Calculated properties

DFT-r2SCAN gives the N_C–N_C pair in diamond (C) (D3d-symmetric defect, q = +1) an average distance between the other nitrogen atom of the defect pair and 3 neighboring carbon atoms of 1.480 Å, a mean separation of one of the defect's two nitrogen atoms from 3 neighbouring carbon atoms of 1.480 Å and a total spin moment m_spin of 1 μB.